* AlAm3O5 (I4/mcm): DFT-r2SCAN electrons per atom (filled shells, O 2p) 4.9, band centre from the Fermi level (filled shells, O 2p) -5.28 eV
* La3BiN (P6_3/mmc): r2SCAN+rVV10 states at the Fermi level 0.64 per eV per atom
* TmMoO4Br (P-1): r2SCAN shifted to the HSE06 gap refractive index at 589 nm (at 15° from b) 2.02, refractive index at 589 nm (at 20° from a) 2.10, refractive index at 589 nm (perpendicular to the ab plane) 2.14
* Cu6MgO8 (Fm-3m): DFT-r2SCAN bulk modulus 149 GPa